Zn replacing Al (Zn_Al) (3-fold site) in IrAl3 [P63/mmc] (4.17% Zn substitution) was studied in GGA-PBE, where its lattice constant a equals 4.300 Å, its lattice constant c equals 7.791 Å, its mean distance from the doped site to its 3 nearest neighbours equals 2.544 Å and its change in volume per atom equals -0.026 %. TaWS3Se [P3m1] was studied in LDA, where its density of states within about 0.4 eV of the Fermi level equals 0.349 states/eV per atom. Cl replacing S (Cl_S) (site 1 of 3) in ordered ZrS1.5Te0.5 [P3m1] (at a (0001) biaxial strain of +3% (ordered structure's axes), site fraction 1/12) was studied in r²SCAN (remark: doubtful: the average over energy may be far from the value at the Fermi level itself, and can even change the other way), where its density of states within about 0.4 eV of the Fermi level equals 0.397 states/eV per atom. Within AM05, MgCd4HgSe4S2 [Cm] is found to have a volume of 27.3 Å³/atom. The (010) surface of Hg6SeTe5 [Cm] (20.5 Å film) was studied in PBE+D3 (remark: doubtful: the gap is so narrow that the bands may be crossed or inverted), where its theoretical smallest direct gap equals 0.042 eV. Within GGA-PBE, ordered GaP0.8As0.2 [Cm] is found to have a volume of 21.4 Å³/atom. Within GGA-PBEsol, a neutral Sb-on-In antisite in a sheet of InSbSe3 (20-atom cell) is found to have a density of states within about 0.4 eV of the Fermi level of 0.124 states/eV per atom. Within GGA-PBEsol, AuGaO2 [P63/mmc] is found to have a density of states within about 0.4 eV of the Fermi level of 0.069 states/eV per atom. Within LDA, the (110) surface of InN [F-43m] (5.4 Å film) is found to have an ionization energy of 5.49 eV. Within GGA-PBEsol, the ordered Ge0.75Si0.25 (11-20) surface [P3m1] (9.9 Å slab, dangling bonds saturated with H) is found to have an electron affinity of 3.43 eV. the hcp yttrium (10-11) surface (5.4 Å thin film) was studied in r²SCAN, where its density of states within about 0.2 eV of the Fermi level equals 2.039 states/eV per atom. Within GGA-PBE, Zn2SiGeN4 [Pc] is found to have a volume of 11.2 Å³/atom. Within MACE-MPA-0 (machine-learned potential), a neutral native Ta interstitial (Ta_i) in ordered Ta0.25Nb0.75Se2 [P3m1] (supercell size: 36 atoms, reference: pure elements) (remark: doubtful: it includes the strain energy of another functional's geometry) is found to have a defect formation energy of 0.46 eV. Within revPBE, the Cu2As (1 0 0) surface [P4/nmm] (9.6 Å thin film) is found to have a work function of 4.42 eV. A neutral N-site vacancy (V_N) (site 4 of 8) in GeHf5N8 [Pm] (28-site supercell) was studied in GGA-PBE (remark: doubtful), where its net spin moment of the cell equals 0.333 μB and its largest spin moment on one atom equals 0.087 μB. the CaHfO2F2 (11-20) surface [R3m] (3.7 Å thin film) was studied in SevenNet-0 (machine-learned potential), where its surface energy equals 0.62 J/m2.